First-principles data

According to DFT-PBE, a (111)-cut slab of Ir3Sc (~9 Å thick, outermost Sc replaced by Li) has a calculated band gap of 0.00 eV.